{"formula": "Cu2HfIn", "sg": "Fm-3m", "case": "neutral Cu vacancy", "xc": "DFT-r2SCAN", "vacancy formation energy of the most electronegative element [eV]": 0.42, "net magnetic moment of the vacancy supercell relative to the pristine supercell [μ_B]": 0.00}